[HSE] Ga2GeO5 (P2/m, No. 10): κ_ph(300 K) along a from HSE06 Boltzmann transport calculations = 8.71 W/m-K, HSE06 phonon thermal conductivity in the b direction at room temperature from Boltzmann transport theory = 21.85 W/m-K, BTE-predicted c-direction phonon thermal conductivity κ_ph at room temperature in HSE06 = 7.61 W/m-K, phonon mean-free-path at a normalised accumulated thermal conductivity of 0.5 at room temperature (Peierls–Boltzmann equation, HSE06) = 53.7 nm, direction-averaged LTC in the isotopically pure limit at room temperature (phonon BTE at the HSE06 level) = 13.01 W/m-K, relative weight of the four-phonon channel in the scattering of phonons that carry heat, from HSE06-based Boltzmann transport at room temperature = 3.6 %
[HSE] barium copper oxide Ba2CuO3 (Immm, No. 71) (remark: without scattering by spins): κ_ph(300 K) along a from HSE06 Boltzmann transport calculations = 4.76 W/m-K, HSE06 phonon thermal conductivity in the b direction at room temperature from Boltzmann transport theory = 6.00 W/m-K, BTE-predicted c-direction phonon thermal conductivity κ_ph at room temperature in HSE06 = 4.99 W/m-K, direction-averaged LTC in the isotopically pure limit at room temperature (phonon BTE at the HSE06 level) = 5.27 W/m-K, lattice thermal conductivity (LTC) along the highest-LTC direction, HSE06-BTE, 300 K = 6.00 W/m-K
[HSE] cesium zinc thallium germanide Cs6ZnTl6Ge6 (R-3m, No. 166): κ_ph(300 K) along a from HSE06 Boltzmann transport calculations = 0.20 W/m-K, HSE06 phonon thermal conductivity in the b direction at room temperature from Boltzmann transport theory = 0.20 W/m-K, BTE-predicted c-direction phonon thermal conductivity κ_ph at room temperature in HSE06 = 0.14 W/m-K, phonon mean-free-path at a normalised accumulated thermal conductivity of 0.5 at room temperature (Peierls–Boltzmann equation, HSE06) = 5.9 nm, direction-averaged LTC in the isotopically pure limit at room temperature (phonon BTE at the HSE06 level) = 0.18 W/m-K, relative weight of the four-phonon channel in the scattering of phonons that carry heat, from HSE06-based Boltzmann transport at room temperature = 15.6 %
[HSE] gadolinium hafnium oxide Gd2HfO5 (Cmcm, No. 63) (remark: without scattering by spins): κ_ph(300 K) along a from HSE06 Boltzmann transport calculations = 10.20 W/m-K, HSE06 phonon thermal conductivity in the b direction at room temperature from Boltzmann transport theory = 7.14 W/m-K, BTE-predicted c-direction phonon thermal conductivity κ_ph at room temperature in HSE06 = 11.83 W/m-K, direction-averaged LTC in the isotopically pure limit at room temperature (phonon BTE at the HSE06 level) = 9.77 W/m-K, lattice thermal conductivity (LTC) along the highest-LTC direction, HSE06-BTE, 300 K = 11.83 W/m-K
[HSE] magnesium beryllium sulfide MgBeS2 (P41212, No. 92): κ_ph(300 K) along a from HSE06 Boltzmann transport calculations = 11.40 W/m-K, HSE06 phonon thermal conductivity in the b direction at room temperature from Boltzmann transport theory = 11.40 W/m-K, BTE-predicted c-direction phonon thermal conductivity κ_ph at room temperature in HSE06 = 16.84 W/m-K, phonon mean-free-path at a normalised accumulated thermal conductivity of 0.5 at room temperature (Peierls–Boltzmann equation, HSE06) = 83.3 nm, direction-averaged LTC in the isotopically pure limit at room temperature (phonon BTE at the HSE06 level) = 13.50 W/m-K, relative weight of the four-phonon channel in the scattering of phonons that carry heat, from HSE06-based Boltzmann transport at room temperature = 7.5 %
[HSE] gallium aluminum nitride GaAl3N4 (Pmn21, No. 31): κ_ph(300 K) along a from HSE06 Boltzmann transport calculations = 122.72 W/m-K, HSE06 phonon thermal conductivity in the b direction at room temperature from Boltzmann transport theory = 110.36 W/m-K, BTE-predicted c-direction phonon thermal conductivity κ_ph at room temperature in HSE06 = 125.35 W/m-K, phonon mean-free-path at a normalised accumulated thermal conductivity of 0.5 at room temperature (Peierls–Boltzmann equation, HSE06) = 545.7 nm, direction-averaged LTC in the isotopically pure limit at room temperature (phonon BTE at the HSE06 level) = 123.95 W/m-K, relative weight of the four-phonon channel in the scattering of phonons that carry heat, from HSE06-based Boltzmann transport at room temperature = 2.0 %
[HSE] BaGe3O9Sr2 (P-1, No. 2): κ_ph(300 K) along a from HSE06 Boltzmann transport calculations = 1.36 W/m-K, HSE06 phonon thermal conductivity in the b direction at room temperature from Boltzmann transport theory = 1.33 W/m-K, BTE-predicted c-direction phonon thermal conductivity κ_ph at room temperature in HSE06 = 1.44 W/m-K, phonon mean-free-path at a normalised accumulated thermal conductivity of 0.5 at room temperature (Peierls–Boltzmann equation, HSE06) = 17.3 nm, direction-averaged LTC in the isotopically pure limit at room temperature (phonon BTE at the HSE06 level) = 1.41 W/m-K, relative weight of the four-phonon channel in the scattering of phonons that carry heat, from HSE06-based Boltzmann transport at room temperature = 10.8 %
[HSE] CsCuPSeTe2 (P21/c, No. 14): κ_ph(300 K) along a from HSE06 Boltzmann transport calculations = 0.47 W/m-K, HSE06 phonon thermal conductivity in the b direction at room temperature from Boltzmann transport theory = 0.39 W/m-K, BTE-predicted c-direction phonon thermal conductivity κ_ph at room temperature in HSE06 = 0.77 W/m-K, phonon mean-free-path at a normalised accumulated thermal conductivity of 0.5 at room temperature (Peierls–Boltzmann equation, HSE06) = 15.9 nm, direction-averaged LTC in the isotopically pure limit at room temperature (phonon BTE at the HSE06 level) = 0.46 W/m-K, relative weight of the four-phonon channel in the scattering of phonons that carry heat, from HSE06-based Boltzmann transport at room temperature = 14.0 %